Computed values

Formula, Space group, Functional, Polycrystalline shear modulus in the Voigt-Reuss-Hill approximation [GPa], Hill Young's modulus EH [GPa], C11 [GPa], C12 [GPa], C13 [GPa], C33 [GPa]
Hg2Zn6S7Se, P3m1, SevenNet-0 (machine-learned potential), 23.28, 61.96, 92.30, 48.44, 38.77, 112.6